polar orthorhombic (Pca21) HfO2 with Sn on 3.12% of the cation sites, zero stress, one Hf31SnO64 special quasirandom structure (SQS) by LDA (remark: not checked against measurements) → Hill bulk modulus 235 GPa, Hill shear modulus 120 GPa
palladium (Pd) (space group Fm-3m), O bound to a monovacancy by r²SCAN+rVV10 on rescaled r²SCAN geometries (remark: not checked against measurements; run without spin, though r2SCAN would give the crystal moments) → log10 of the vacancies per host atom needed to trap half of the O (100 °C) -12.5, log10 of the vacancies per host atom needed to trap half of the O (400 °C) -7.3, log10 of the vacancies per host atom needed to trap half of the O (800 °C) -4.9
bare W(110) versus amorphous SiO2 with 4.1 OH per nm², initial uptake of methoxo(methyl)bis(methylcyclopentadienyl)hafnium after the inhibitor 3-hexyne (100 Pa; a full layer wherever it stays), precursor at 10 Pa by transition-state theory on rev-vdW-DF2//r²SCAN+rVV10 (no better than guessing on published processes) (remark: this method missed its lab check on sticking probabilities; first steps on ideal surfaces, not a film's selectivity; one patch of a glass that a learned potential made; the reference surface relaxed to a lower form; the slab has a lower form; this approach missed its lab check on selectivity; uptake on W(110) is rough) → log10 of the uptake rate on W(110) over that on SiO2 (150 °C) -22.9, log10 of the uptake rate on W(110) over that on SiO2 (250 °C) -19.2, log10 of the uptake rate on W(110) over that on SiO2 (350 °C) -16.2
gas-phase reaction HfCp2Cl2 + SiH(NH2)3 → HfHCpCl2 + Si(NH2)3(cyclo[CHCHCHCHCH]), second reactant: a molecular model of a hydride on nitride; surface modeled: silicon nitride by transition-state theory with Eckart tunneling on ωB97M-V//ωB97X-D3(BJ) (remark: not checked against measurements) → log10 of the reaction probability per collision (100 °C, high-pressure limit) -30.5, log10 of the reaction probability per collision (200 °C, high-pressure limit) -25.5, log10 of the reaction probability per collision (300 °C, high-pressure limit) -22.2, log10 of the reaction probability per collision (400 °C, high-pressure limit) -19.8
N segregated to the Σ75 (3 -4 0)/(2 -11 10) asymmetric grain boundary (52.2°) in fcc Ir, most stable arrangement found, 3.61 solute atoms per nm² by r2SCAN (remark: not checked against measurements; the solute changed the boundary's structure) → segregation energy from its most stable site in bulk Ir (negative if bound) (mean per solute atom) -1.98 eV
H-covered Si0.5Ge0.5(100)-(2×1) in which both atoms of every dimer carry one H each, reaction Ge-H* + Hf(NMe2)4 → Ge-Hf(NMe2)3* + HNMe2 (Hf(NMe2)4 = tetrakis(dimethylamido)hafnium), at a gas pressure of 10 Pa, in a 1.22 nm² simulation cell by transition-state theory on HSE06-D3(BJ)//r²SCAN+rVV10 (remark: r2SCAN+rVV10 missed its lab check on sticking probabilities; one random arrangement of the alloy) → log10 of the net rate per site in s⁻¹, ignoring competing reactions (150 °C) 2.6, log10 of the net rate per site in s⁻¹, ignoring competing reactions (250 °C) 1.6, log10 of the net rate per site in s⁻¹, ignoring competing reactions (350 °C) 0.9, log10 of the net rate per site in s⁻¹, ignoring competing reactions (450 °C) 0.5
second intermediate of Hf-O bond breaking in the aqueous etching of HfO2 by H3PO4 (modeled with the Hf(OH)2F-OHf(OH)3 cluster), 3 further explicit waters, etchant at 1 mol/L, a path on which the metal first binds the new group; at this point: with the bond whole and a new group other than water on the metal by B3LYP-D4/C-PCM → Hf-O distance (bond to the leaving group) 2.383 Å
monolayer PtS2 on a polar monolayer of α-In2Se3-type Ga2S3, 1×1 on 1×1 cells, the polar layer strained to fit, the polar layer's dipole away from PtS2, which lies on its sixfold side by HSE06 on r²SCAN+rVV10 geometries (remark: not checked against measurements) → theoretical band gap 2.1 eV
tetragonal (P42/nmc) HfO2 with Nb on 3.12% of the cation sites and N on 1.56% of the anion sites, stress-free, one quasi-random Hf31NbO63N cell by HSE06 (remark: not checked against measurements; the tetragonal cell is distorted, and is tetragonal only on average) → theoretical band gap (counting any defect levels) 5.0 eV
W(100) without adsorbates, one impact of a neutral 8 eV He atom, incidence ⊥ surface, two top-layer W atoms 1.21 and 1.58 Å off the incident axis, slab T = 0 K, depth from the top host atom (+ below, − above) by r²SCAN molecular dynamics (remark: one trajectory, not a mean) → kinetic energy of the slab (at 92.9 fs) 0.26 eV
hydroxylated α-Al2O3(0001) slab bearing 15.3 bridging OH per square nanometer of surface, band of the O-H stretch of OH bonded to two Al (mixed with the O-H stretch of weakly hydrogen-bonded OH bonded to two Al; one mode per cell) at the reacting site after the step O-H* + SiH2Cl2 → O-SiH2Cl* + HCl, 1.4 nm² supercell by PBEsol (remark: not checked against measurements; the product may have lower forms) → infrared intensity (per cell, field normal to the surface) 45 km/mol
amorphous Si3N4 surface with 4.3 NH2 nm⁻² and 4.3 NH nm⁻², reaction [C7H5O2]* + MoO2Cl2 → Cl* + [C7H5O2]MoO2Cl at a full inhibitor layer of benzoic acid (bound by PhCOOH + NH2* → C7H5O2* + NH3; 4.3 per nm²), less one molecule per cell,, 1.16 nm² surface unit cell by rev-vdW-DF2//r²SCAN+rVV10 (remark: not checked against measurements; from a constrained structure, not a true saddle; its edge-sharing tetrahedra may be unusually reactive; one patch of a glass that a learned potential made; the slab has a lower form; the true top may be higher) → transition-state energy (relative to the separated reactants) 0.97 eV, activation barrier (from the adsorbed state) 1.49 eV